Computed values

1. monoclinic Fe2PdBr8 (C2/m, No. 12): hybrid DFT (HSE06) calculated min. direct gap 2.40 eV
2. monoclinic Na2NpF6 (C2, No. 5): hybrid DFT (HSE06) calculated min. direct gap 4.08 eV
3. monoclinic C6H10O3 (C2/c, No. 15): r2SCAN+rVV10 calculated min. direct gap 5.29 eV
4. monoclinic NaLiWF6 (C2/c, No. 15): hybrid DFT (HSE06) calculated min. direct gap 2.17 eV
5. triclinic Li3NpV2Se6 (P-1, No. 2): hybrid DFT (HSE06) calculated min. direct gap 1.34 eV
6. monoclinic ordered Ba0.25Sr0.25Ca0.5Te (P2/m, No. 10): hybrid DFT (HSE06) calculated min. direct gap 2.24 eV, calculated band-gap energy (incl. SOC) 1.94 eV, calculated smallest direct gap including spin–orbit coupling (SOC) 1.96 eV
7. triclinic AuInSe2 (P-1, No. 2): hybrid DFT (HSE06) calculated min. direct gap 1.69 eV, calculated band-gap energy (incl. SOC) 1.56 eV, calculated smallest direct gap including spin–orbit coupling (SOC) 1.68 eV
8. Mn2RhS4 (Imma): hybrid DFT (HSE06) calculated min. direct gap 0.57 eV
9. triclinic C36H26Cl2N2O8 (P-1, No. 2): hybrid DFT (HSE06) calculated min. direct gap 2.81 eV, calculated band-gap energy (incl. SOC) 2.78 eV
10. monoclinic Cs5ClF4 (C2/m, No. 12): hybrid DFT (HSE06) calculated min. direct gap 6.68 eV, calculated band-gap energy (incl. SOC) 6.66 eV
11. orthorhombic Ba2H2O (Ibam, No. 72): r2SCAN+rVV10 calculated min. direct gap 2.80 eV
12. cubic Ba2LuUO6 (Fm-3m, No. 225): hybrid DFT (HSE06) calculated min. direct gap 4.10 eV
13. monoclinic PaBrCl3 (C2/m, No. 12): hybrid DFT (HSE06) calculated min. direct gap 3.06 eV
14. monoclinic CaMnP2O7 (calcium manganese pyrophosphate) (P21/c, No. 14): hybrid DFT (HSE06) calculated min. direct gap 5.76 eV
15. CrCmPoO6 (P-31c): hybrid DFT (HSE06) calculated min. direct gap 1.69 eV, calculated band-gap energy (incl. SOC) 1.66 eV
16. rhombohedral Tl2BaS2 (R-3m, No. 166): hybrid DFT (HSE06) calculated min. direct gap 2.27 eV, calculated band-gap energy (incl. SOC) 2.05 eV, calculated smallest direct gap including spin–orbit coupling (SOC) 2.05 eV
17. tetragonal Na2YAcF8 (I-4m2, No. 119): hybrid DFT (HSE06) calculated min. direct gap 8.75 eV, calculated band-gap energy (incl. SOC) 8.57 eV, calculated smallest direct gap including spin–orbit coupling (SOC) 8.74 eV
18. hexagonal KGeAs (P63mc, No. 186): hybrid DFT (HSE06) calculated min. direct gap 0.94 eV, calculated band-gap energy (incl. SOC) 0.88 eV
19. monoclinic CsScCrCl6 (C2, No. 5): hybrid DFT (HSE06) calculated min. direct gap 3.31 eV
20. tetragonal Ba2CeO4 (I4/mmm, No. 139): hybrid DFT (HSE06) calculated min. direct gap 4.45 eV, calculated band-gap energy (incl. SOC) 4.12 eV, calculated smallest direct gap including spin–orbit coupling (SOC) 4.29 eV
21. orthorhombic Sr2CeO4 (distrontium cerate) (Pbam, No. 55): hybrid DFT (HSE06) calculated min. direct gap 4.27 eV, calculated band-gap energy (incl. SOC) 4.04 eV, calculated smallest direct gap including spin–orbit coupling (SOC) 4.09 eV
22. tetragonal Ba3PbCl4F4 (P4mm, No. 99): DFT (r2SCAN) calculated min. direct gap 5.00 eV, calculated band-gap energy (incl. SOC) 4.26 eV
23. NaPb2IO6 (Fm-3m): hybrid DFT (HSE06) calculated min. direct gap 4.27 eV, calculated band-gap energy (incl. SOC) 3.86 eV, calculated smallest direct gap including spin–orbit coupling (SOC) 3.86 eV
24. orthorhombic AgC4N3 (silver tricyanomethanide) (Ima2, No. 46): hybrid DFT (HSE06) calculated min. direct gap 4.71 eV, calculated band-gap energy (incl. SOC) 4.66 eV